## 4H-CSi, P–H complex (P_C–H_i), 4H polytype, charge +1, spin 1/2, on the hexagonal site of C, about Cs symmetry, nucleus: Si with 3 C at 1.85 to 1.86 Å, 1 H at 1.95 Å and 1 P at 2.16 Å, 1.95 Å from the atom with the most spin
HSE06 results
remark: this charge is never the stable one
net spin on the atom (in its Voronoi cell): 0.048 electrons
net s spin on the atom (in its PAW sphere): 0.007 electrons
net p spin on the atom (in its PAW sphere): 0.008 electrons
net d spin on the atom (in its PAW sphere): 0.013 electrons

## zincblende AsGa [F-43m, cubic], vacancy on the Ga sublattice (VGa), spin magnetic moments of 1 and 0 μB in charge states -2 and -3, respectively
DD-r2SCAN results
remark: such values missed their lab check
vertical emission energy if radiative (electron capture at charge -2): 0.36 eV
vertical photoionization energy (hole release from charge -2): 0.99 eV

## α-AlF3(01-12) (CN = 5 site), reaction AlCl* + 2 F* → Al vacancy + AlF2Cl(g) at a top Al atom (originally bonded to 5 F), A = 1.92 nm² per surface cell
HSE06-D3(BJ)//r2SCAN+rVV10 results
remark: not checked against measurements; a state may be metastable
desorption energy of the etch product: 4.49 eV

## cyclo[C(C(C)(CH3))CCC(CH2)CHCH](ads) → cyclo[C(C(C)(CH3))CCC(CH)CHCH](ads) + H(ads) on Ru(0001)
harmonic transition-state theory on optB88-vdW//rev-vdW-DF2 results
remark: the same calculation in rev-vdW-DF2 missed its lab check on barriers
log10 of the forward rate constant in s⁻¹ (200 °C): 4.8
log10 of the forward rate constant in s⁻¹ (300 °C): 6.2
log10 of the forward rate constant in s⁻¹ (400 °C): 7.3
log10 of the backward rate constant in s⁻¹ (300 °C, per site at unit coverages): 9.2

## isolated Ta atom on substrate-free 1T-PtS2 single layer with a cross-layer S vacancy pair on nearest-neighbour top and bottom sites
HSE06+rVV10 on r2SCAN+rVV10 geometries results
remark: the same calculation in r2SCAN+rVV10 missed its lab check; may not be converged; the empty opening is metastable
energy relative to the free atom (at the transition state for passing through): -6.83 eV

## neutral Co atom interacting with a neutral Ge atom in vacuum, lowest-lying state found, classical elastic scattering, repulsive part of the interaction, vs. relative kinetic energy
scalar-relativistic PBE0 results
remark: not checked against measurements
momentum-transfer cross section (at 100 eV): 3.57 Å²
momentum-transfer cross section (at 300 eV): 2.25 Å²
momentum-transfer cross section (at 1000 eV): 1.19 Å²
momentum-transfer cross section (at 3000 eV): 0.604 Å²

## a-In–Ga–Zn–O with cation ratio In:Ga:Zn = 2:3:1, O atom (neighbours Ga at 1.84 Å (which has 4 O), Ga at 1.84 Å (4 O), Zn at 2.21 Å (4 O); 2.7 Å from the defect) at an O vacancy holding one H (charge +1; as H on metal; the missing O was bonded to 1 In and 2 Ga; nearest metals Ga at 2.0 Å, In at 2.0 Å, Ga at 2.4 Å, Ga at 3.5 Å and Zn at 3.5 Å)
HSE06 on r2SCAN geometries results
remark: such values missed their lab check; a learned potential made the glass
quadrupole coupling C_Q of ¹⁷O: 4.97 MHz
field-gradient asymmetry η: 0.58

## InGaZnO4 (amorphous), Ga atom (with a share of the trapped electrons; neighbours O at 1.88, 1.90 and 1.92 Å; nearest metal Ga at 2.65 Å; 3.6 Å from the defect) at an O vacancy holding one H (charge -1; as H on metal; the missing O was bonded to 1 In and 2 Zn; nearest metals Zn at 1.9 Å, In at 2.2 Å, Zn at 2.4 Å, Ga at 3.0 Å and Zn at 3.5 Å)
LAK ΔSCF on r2SCAN geometries results
remark: not checked against measurements; a learned potential made the glass; metals trap two of the electrons, and in HSE06 such forms are almost never as stable as charge +1; without the cell's charged background, about 0.2 eV higher per unit of positive charge
core-level Ga 2p binding-energy shift (relative to its element's mean in the defect-free film): -0.74 eV

## lone Ir atom adsorbed on Mo(110) with both in-plane lattice constants expanded by 3%
RPBE results
remark: the same calculation in r2SCAN+rVV10 missed its lab check on metal adatoms
adsorption energy from the free atom (negative if bound): -6.757 eV

## fluorinated α-Al2O3(1-102) (8.2 nm⁻² terminal F, 8.2 nm⁻² bridging F) with adsorbed HfCl4, molecular adsorption, coverage 0.82 nm⁻²
r2SCAN+rVV10 results
remark: partly dissociated, with a bond stretched by over 18%; the surface is metastable, as it has a lower form; at best metastable, as a reacted form is lower in r2SCAN+rVV10; a bond of the surface opens
shortest bond from adsorbate Hf to surface F: 2.19 Å
shortest bond from adsorbate Cl to surface Al: 2.15 Å
largest change in Hf-Cl bond length on adsorption: 0.529 Å

## wurtzite AlN [P63mc], Ce on Al's site, charge +1
PBEsol results
on-site force constant of Ce (softest direction): 18.8 eV/Å²
on-site force constant of Ce (intermediate direction): 20.8 eV/Å²
on-site force constant of Ce (stiffest direction): 20.8 eV/Å²

## Si in place of one Ti atom 3.8 Å below the Si/Ti-terminated Ti5Si3(0001) surface
RPBE on rescaled rev-vdW-DF2 geometries results
remark: the same calculation in rev-vdW-DF2 missed its lab check on pure metals
substitution energy (Si taken from solid Si, Ti returned to solid Ti): 1.63 eV